DFT results

r²SCAN+rVV10 gives an unsupported 10-cation-layer HfO₂ (-111) slab cleaved from the monoclinic P21/c phase (bare) (remark: this method missed its lab check) a change from the bulk in the spacing between cation layers 1 and 2 (counted from the surface, mean of both faces) of 0.5 %, a change from the bulk in the spacing between cation layers 2 and 3 (counted from the surface, mean of both faces) of 0.2 %, a change from the bulk in the spacing between cation layers 3 and 4 (counted from the surface, mean of both faces) of 0.1 %, a change from the bulk in the spacing between cation layers 4 and 5 (counted from the surface, mean of both faces) of 0.1 % and a change from the bulk in the spacing between cation layers 5 and 6 (counted from the surface, mean of both faces) of 0.1 %.